chalcopyrite AgGaSe2 in I-42d
functional: r2SCAN+rVV10
density: 5.68 g/cm³
energy above competing phases: -29 meV/atom
cohesive energy: 3.40 eV/atom
experiment: density = 5.7 g/cm³ (chalcopyrite, 298 K), cohesive energy = 3.651 eV per atom (mass spectrometry)

tetragonal PbTiO3 in P4mm
functional: PBEsol
density: 7.92 g/cm³
energy above competing phases: -32 meV/atom
experiment: density = 7.9 g/cm³ (single crystal)

cubic PdSbSe in P213, cubic
functional: r2SCAN+rVV10
density: 7.94 g/cm³
energy above competing phases: -81 meV/atom
cohesive energy: 3.77 eV/atom
states at Fermi level: 0.41 per eV per atom
experiment: density = 8.09 g/cm³ (milotaite, calculated from X-ray cell)

A15 V3Ir in Pm-3n
functional: r2SCAN+rVV10
density: 10.73 g/cm³
energy above competing phases: -144 meV/atom
cohesive energy: 6.16 eV/atom
states at Fermi level: 0.45 per eV per atom

Ca2Pt2Ag in Immm
functional: r2SCAN
density: 8.90 g/cm³
energy above competing phases: -32 meV/atom
cohesive energy: 4.50 eV/atom
states at Fermi level: 0.31 per eV per atom

orthorhombic PuOsSi in Pnma, orthorhombic
functional: r2SCAN
density: 14.34 g/cm³
energy above competing phases: -10 meV/atom
cohesive energy: 5.94 eV/atom
states at Fermi level: 0.57 per eV per atom

orthorhombic HfTi2Sn in Cmcm, orthorhombic
functional: r2SCAN
density: 8.46 g/cm³
energy above competing phases: -17 meV/atom
states at Fermi level: 0.36 per eV per atom

tetragonal Mg4In2N in I41/amd, tetragonal
functional: r2SCAN
density: 4.45 g/cm³
energy above competing phases: 14 meV/atom
cohesive energy: 2.75 eV/atom
states at Fermi level: 0.13 per eV per atom

tetragonal Cd2SeS in P-4m2, tetragonal
functional: r2SCAN+rVV10
density: 5.23 g/cm³
energy above competing phases: 7 meV/atom
cohesive energy: 2.86 eV/atom

hexagonal Ta2MnAl3 in P63/mmc, hexagonal
functional: r2SCAN+rVV10
density: 9.11 g/cm³
energy above competing phases: -28 meV/atom
cohesive energy: 5.59 eV/atom
states at Fermi level: 0.47 per eV per atom

orthorhombic ZnAlAsSe in Pmn21, orthorhombic
functional: r2SCAN
density: 4.49 g/cm³
energy above competing phases: 2 meV/atom
cohesive energy: 3.35 eV/atom

rhombohedral Ni3Ir2 in R-3m, rhombohedral
functional: r2SCAN
density: 14.98 g/cm³
energy above competing phases: 58 meV/atom
cohesive energy: 5.60 eV/atom
states at Fermi level: 1.04 per eV per atom

211 MAX phase Ti2AlC
functional: r2SCAN
density: 4.04 g/cm³
cohesive energy: 5.94 eV/atom
states at Fermi level: 0.311 per eV per atom
experiment: density = 4.1 g/cm³ (211 MAX phase)

monoclinic ZnSnSbP in Cc, monoclinic
functional: r2SCAN+rVV10
density: 5.31 g/cm³
energy above competing phases: 24 meV/atom
cohesive energy: 3.02 eV/atom

trigonal Mg2VO3 in P-3m1, trigonal
functional: r2SCAN
density: 4.32 g/cm³
energy above competing phases: 12 meV/atom
cohesive energy: 5.49 eV/atom

orthorhombic CaPd2As in Pnma, orthorhombic
functional: r2SCAN
density: 7.35 g/cm³
energy above competing phases: -6 meV/atom
cohesive energy: 4.15 eV/atom
states at Fermi level: 0.40 per eV per atom